Computed values

formula & case & functional & remark & distance from the Si atom to its nearest neighbour, S (charge +2) [Å] & displacement of the Si atom from the lattice site (charge +2) [Å] & distance from the Si atom to its nearest neighbour, Pb (charge -1) [Å] & displacement of the Si atom from the lattice site (charge -1) [Å] & distance from the Si atom to its nearest neighbour, Pb (charge -2) [Å] & displacement of the Si atom from the lattice site (charge -2) [Å] \\
\hline
galena (lead monosulfide) & Si_{S} defect & r2SCAN+rVV10 & this charge state isn't settled & 2.19 & 0.90 & 2.86 & 0.00 & 2.83 & 0.00 \\